With rev-vdW-DF2, we obtain for AlI3 adsorbed on Al/Ni-terminated NiAl(110) precovered with 3.2 PF3 per nm² (0.94 nm² cell) (remark: it may split as it lands) a closest Al(ads)–Ni(surf) contact of 2.32 Å, a closest I(ads)–Ni(surf) contact of 2.67 Å, a closest I(ads)–Al(surf) contact of 3.00 Å and a longest Al-I bond length in the adsorbate of 2.79 Å.